{"compound": "an O vacancy near the interface of monoclinic HfO2(001) on amorphous SiO2", "system": "3.4 Å into the monoclinic HfO2 from interface 1, at a site bonded to 3 Hf", "method": "HSE06", "remark": "one site in one model; a metastable level; this method missed its lab check; includes rebonding", "VBM-referenced vertical level of monoclinic HfO2, charge 0 to -1 [eV]": 6.13, "Franck-Condon relaxation energy in charge state -1 after the vertical transition from 0 [eV]": 0.69, "VBM-referenced vertical level of monoclinic HfO2, charge -1 to 0 [eV]": 3.95, "Franck-Condon relaxation energy in charge state 0 after the vertical transition from -1 [eV]": 1.50, "configuration coordinate displacement ΔQ for the 0/-1 transition [amu^½ Å]": 7.5}